Calculated properties

Task: estimate the DFT (PBEsol) result for orthorhombic AgPdSc (Cmcm).
Answer: density of states within about 0.2 eV of the Fermi level 0.485 states/eV per atom, shear modulus (Hill average) 38.96 GPa, Young's modulus (Hill average) 105.5 GPa, Poisson's ratio (Hill average) 0.353, longitudinal speed of sound in a polycrystal 4.513 km/s and transverse speed of sound in a polycrystal 2.149 km/s

Q: What does DFT (r2SCAN) give for orthorhombic NiIrMnTa (Pmmm) (lattice fixed to that of VMnIrNi)?
A: The density of states within about 0.2 eV of the Fermi level is 0.495 states/eV per atom, the mean Fermi velocity is 4.488 10⁵ m/s, the spin polarisation near the Fermi level is -60.24 % and the largest spin moment on one atom is 2.918 μB.

Task: estimate the r2SCAN-L result for Bi2Te3-type indium(III) telluride (uniaxial strain ε = +1.2% along [0001]).
Answer: density of states within about 0.2 eV of the Fermi level 0.267 states/eV per atom

Q: What does DFT-LDA give for orthorhombic Rh2Cr (Cmcm)?
A: The density of states within about 0.2 eV of the Fermi level is 0.886 states/eV per atom.